Computed values

We ran PBEsol ΔSCF on r²SCAN+rVV10 geometries on an F atom (in F5Ta; bonded to Ta; F-Ta 1.83 Å) of reacted TaF5 (turned into ClF5Ta (with Cl from the slab, on Si)) on Cl-covered Si(100)-p(2×1) with all dimers doubly occupied (one Cl per dimer Si) (coverage 0.85 per nm²) (remark: not checked against measurements; other products may be lower) and found that its F 1s core-level shift vs. the mean of the 5 F atoms bonded to Ta in gas-phase TaF5 is -1.29 eV.
We ran r²SCAN ΔSCF on r²SCAN+rVV10 geometries on an F atom (in ClF; bonded to Cl) of reacted ClF3 (split into ClF2 (on In and O) and F (on In)) on bare (111) slab of bixbyite-phase In2O3 (coverage 0.56 per nm²) (remark: not checked against measurements; other products may be lower; less sure, as electrons probably drifted into a level that the hole pulls down) and found that its F 1s core-level shift vs. the mean of the 3 F atoms bonded to Cl in gas-phase ClF3 is -2.67 eV and its final-state effect on the F 1s BE shift, referenced to F bonded to Cl in the gas-phase ClF3 molecule (average of 3 such atoms) is -2.12 eV.
We ran r²SCAN ΔSCF on r²SCAN+rVV10 geometries on an F atom (bonded to Al of the surface; one of 2 alike) of reacted ClF3 (split into Cl (on Al and Ru), F (on Al and Ru) and 2 × F (on Al)) on clean RuAl(110) surface (coverage 1.00 per nm²) (remark: not checked against measurements; other products may be lower) and found that its ΔEB(F 1s) + Φ(adsorbate-free surface), relative to the average over 3 F bonded to Cl in gaseous ClF3 is -4.29 eV, its initial-state part of the F 1s shift (relative to F bonded to Cl in gaseous ClF3, a mean over 3 such atoms, after adding the adsorbate-free surface's work function) is -1.53 eV and its final-state (screening) part of the F 1s shift (relative to F bonded to Cl in gaseous ClF3, a mean over 3 such atoms, after adding the adsorbate-free surface's work function) is -2.76 eV.
We ran PBEsol ΔSCF on r²SCAN+rVV10 geometries on an F atom (bonded to Ti of the surface; one of 3 alike) of reacted ClF3 (split into Cl (on Ti) and 3 × F (on Ti)) on bare TiN(100) (coverage 0.86 per nm²) (remark: not checked against measurements; other products may be lower) and found that its ΔEB(F 1s) + Φ(adsorbate-free surface), relative to the average over 3 F bonded to Cl in gaseous ClF3 is -6.38 eV.
When an F atom (in F4W; bonded to W, and to Hf of the surface; F-W 2.25 Å, F-surface Hf 2.06 Å) of the adsorbed product of the step WF5* → WF4* + F* (earlier: WF6 dissociates at its bond to F) on clean monoclinic HfO2(-111) surface (coverage 0.76 per nm²) is calculated with PBEsol ΔSCF on r²SCAN+rVV10 geometries (remark: not checked against measurements; the product may have lower forms), the F 1s binding energy minus that of F bonded to W in gaseous WF6 is -3.30 eV.
When an F atom (bonded to Si; one of 2 alike) of gaseous silicon difluoride (SiF2) (isolated molecule) is calculated with all-electron r²SCAN ΔSCF on r²SCAN+rVV10 geometries, the F 1s binding energy minus that of F bonded to H in gaseous HF is -1.09 eV.
When an F atom (bonded to Zn of the surface) of reacted ClF3 (split into ClF2 (on O and Zn) and F (on Zn)) on hydroxylated wurtzite ZnO(0001) with a bridging OH density of 5.6 × 10¹⁴ cm⁻² (coverage 0.92 per nm²) is calculated with HSE06 ΔSCF on r²SCAN+rVV10 geometries (remark: not checked against measurements; the slab has an unscreened polarization field; other products may be lower), the F 1s core-level shift vs. the mean of the 3 F atoms bonded to Cl in gas-phase ClF3 is -6.52 eV.
We ran PBEsol ΔSCF on r²SCAN+rVV10 geometries on an F atom (bonded to Si of the surface; one of 2 alike) of reacted F2 (split into 2 × F (on Si)) on bare (0001) face of beta-Si3N4 (coverage 0.67 per nm²) (remark: not checked against measurements; the surface is metastable, as it has a lower form; other products may be lower) and found that its F 1s binding energy shift relative to F bonded to F in gas-phase F2 is -5.90 eV.
We ran r²SCAN ΔSCF on r²SCAN+rVV10 geometries on an F atom (in ClF; bonded to Cl) of reacted ClF3 (split into ClFO (with O from the slab, with no bond to the surface) and 2 × F (on Al)) on a-Al2O3 with OH coverage of 7.2 nm⁻² (coverage 0.90 per nm²) (remark: not checked against measurements; one small patch, and a learned potential made the glass; the surface is metastable, as it has a lower form; other products may be lower; less sure, as electrons probably drifted into a level that the hole pulls down) and found that its F 1s core-level shift vs. the mean of the 3 F atoms bonded to Cl in gas-phase ClF3 is -2.41 eV and its final-state effect on the F 1s BE shift, referenced to F bonded to Cl in the gas-phase ClF3 molecule (average of 3 such atoms) is -1.86 eV.
We ran PBEsol ΔSCF on r²SCAN+rVV10 geometries on an F atom (in F4S, which has no bond to the surface; bonded to S; one of 2 alike) of reacted SF6 (split into F4S (with no bond to the surface) and 2 × F (on Si)) on Si0.5Ge0.5(100) passivated with OH on the Si end and H on the Ge end of every dimer, switching sides from one dimer to the next in the row (coverage 0.82 per nm²) (remark: not checked against measurements; one random arrangement of the alloy; other products may be lower; less sure, as electrons probably drifted into a level that the hole pulls down) and found that its F 1s binding energy minus that of F bonded to S in gaseous SF6 is -2.15 eV.
We ran HSE06 ΔSCF on r²SCAN geometries on the (F_O–Si_Ge) defect complex in tetragonal GeO2 (charge +1, atom: F with 2 Ge at 2.01 Å, 1 Si at 2.10 Å and 5 O at 2.42 to 2.58 Å, part of the defect) (remark: such values missed their lab check, which had only other elements) and found that its F 1s core-level binding energy shift relative to substitutional F on the O site in charge state +1 is -0.19 eV.
We ran RPBE ΔSCF on r²SCAN+rVV10 geometries on an F atom (in F5W; bonded to W; F-W 1.88 Å) of the adsorbed product of the step WF6 → WF5* + F* on clean Al(111) surface (coverage 0.91 per nm²) (remark: not checked against measurements; the product may have lower forms) and found that its F 1s binding energy shift relative to F bonded to W in gas-phase WF6 (work function of the adsorbate-free surface added) is -5.30 eV.